Computed values

Crystal  Space group  System  Method  Result
cubic NaBe<sub>13</sub>  Fm-3c  -  r2SCAN  ρ<sub>calc</sub> 1.75 g/cm^3; E<sub>compound</sub> − E<sub>competing</sub> phases 37 meV/atom; atomization energy per atom 3.57 eV/atom; electronic DOS g(E<sub>F</sub>) 0.09 per eV per atom
Cs2CuCo(CN)6  Fm-3m  no spin  r2SCAN+rVV10  calculated direct band gap 1.34 eV